First-principles data

Within r²SCAN, cubic Ti6WN8 in Fm-3m is found to have a net magnetic moment of 0.0 μB/atom. Within r²SCAN, triclinic Zn7Al22O40 in P1 is found to have a volume of 9 Å³/atom. Within HSE, hexagonal Ba2AlNbO6 in P6_3/mmc is found to have a calculated least direct gap of 3.05 eV and a calculated band gap with spin-orbit coupling of 3.04 eV. Within r²SCAN, Sc5Hf6N12 in C2/m is found to have a bulk modulus of 235 GPa. The (001) surface of Y2ZrN3 in I4/mmm (slab: large) was studied in r²SCAN, where its adsorption energy of H by r2SCAN equals -0.43 eV. Within HSE, tetragonal KCuP2S6 in I4/mcm is found to have a calculated band gap of 2.3 eV. orthorhombic RbNb5O13 in Immm was studied in r²SCAN, where its net magnetic moment equals 0.0 μB/atom. Within r2SCAN+rVV10, against HSE06's band edges, a hydrogen interstitial defect in tetragonal ZnBe3Te4 in I-42m is found to have a defect's donor level, below the conduction-band bottom of 1.91 eV, a defect's acceptor level, above the valence-band top of 0.81 eV, a defect's deepest level, from the nearer band edge of 0.81 eV and a formation energy of interstitial H⁺ at the valence-band top of 1.47 eV.